First-principles data

## copper mercury titanium sulfide Cu2HgTiS4 in I-42m, #121
GGA-PBE results
calculated smallest direct gap: 0.423 eV

## hexagonal close-packed Ta
PET-OMat-S (machine-learned potential) results
remark: without LO-TO splitting
ω_max(Γ): 182 cm^-1

## sodium cadmium telluride Na2Cd3Te4 in P-43m, #215
GGA-PBEsol results
remark: doubtful
direction-averaged optical dielectric constant: 7.484

## AsNbSe4 in Cmmm, #65
AM05 results
formation energy: -0.23 eV/atom

## magnesium hafnium oxide MgHf2O5 in Cmcm, #63, (010) in-plane biaxial strain of +1%
GGA-PBEsol results
calculated Eg: 4.86 eV

## strontium manganese oxide SrMnO3 in P6_3/mmc, #194, ferromagnetic order
GGA-PBE results
maximum spin magnetic moment on a single atom: 2.435 Bohr magnetons
experiment: SrMnO3 (cubic, Pm-3m): ordered moment 2.6 μB (for Mn, 77 K)

## ordered Sn0.5Ge0.5Se in Pmc2_1, #26, under biaxial strain of +1% in the (001) plane, other dimensions fixed
rSCAN results
calculated smallest direct gap: 1.163 eV

## ScGe2SbS5 in P3m1, #156
GLLB-SC results
remark: doubtful
electron effective mass m*: 0.78 mₑ